Formula & Symmetry & System & Theory & Result \\
\hline
As1 Cd1 Ge1 P1 Sn1 & #1 & - & r²SCAN & net magnetization 0.00 Bohr magnetons per atom \\
H1 Rh6 Ti2 & #225 & - & GGA-PBEsol & electrical resistivity due to phonon scattering at 300 K along the least resistive direction 9.43 μΩ-cm; ratio of the resistivity along the least conductive direction to that along the most conductive 1.00; phonon contribution to the electrical resistivity at 77 K (Ziman formula) 1.15 μΩ-cm; temperature coefficient of the phonon-limited resistivity at 300 K 0.380 % per K; Drude transport lifetime τtr at T = 300 K 16.0 fs; unscreened plasma energy ħω_p calculated with the PBEsol functional 5.69 eV \\
Li1 Nb2 O5 & #63 & (100) slab & r²SCAN & surface energy γ 0.88 J m-2 \\
Co2 Fe1 Tb2 & #71 & - & r²SCAN & enthalpy of formation -0.10 eV per atom \\